Calculated properties

Calculations on the gas-phase reaction Zr(OMe)4(OH2) → Zr(OMe)4 + H2O with CCSD(T)//PBE0-D3(BJ) (remark: not checked against measurements) yield a bond dissociation enthalpy at 298 K of 40.4 kJ/mol.